DFT results

Tm2MgGe2 (P4/mbm); r2SCAN; average Bader volume of Tm 17.5 Å3; average Bader volume of Mg 11.3 Å3; average Bader volume of Ge 30.1 Å3
Sr(NO3)2 (Fdd2); r2SCAN; average Bader volume of Sr 16.6 Å3; average Bader volume of N 6.0 Å3; average Bader volume of O 15.3 Å3
ordered Ta0.5Nb0.5CoSn (Pm); r2SCAN; average Bader volume of Ta 15.9 Å3; average Bader volume of Nb 15.5 Å3; average Bader volume of Co 15.5 Å3; average Bader volume of Sn 20.8 Å3
Y4ZnGa3 (P4/mmm); r2SCAN; average Bader volume of Y 17.3 Å3; average Bader volume of Zn 25.6 Å3; average Bader volume of Ga 28.7 Å3
Y3PtGe2 (Pnma); r2SCAN; average Bader volume of Y 17.2 Å3; average Bader volume of Pt 27.4 Å3; average Bader volume of Ge 30.8 Å3
Ni9In2Sn (P4/mmm); r2SCAN; average Bader volume of Ni 12.1 Å3; average Bader volume of In 14.1 Å3; average Bader volume of Sn 14.8 Å3
SrCa5S6 (C2/m); r2SCAN; average Bader volume of Sr 17.9 Å3; average Bader volume of Ca 13.5 Å3; average Bader volume of S 33.5 Å3
Cs5InPb8 (R-3m); r2SCAN; average Bader volume of Cs 43.6 Å3; average Bader volume of In 31.6 Å3; average Bader volume of Pb 47.4 Å3